DFT results

ZrO2:La (Pca2₁, 6.25% cation-site substitution, 1.56% of O sites vacant for charge balance), (001) film at +3% biaxial strain, one quasi-random Zr30La2O63 cell by HSE06 on r2SCAN+rVV10 geometries (remark: not checked against measurements) => computed band gap E_g (counting any defect levels) 4.85 eV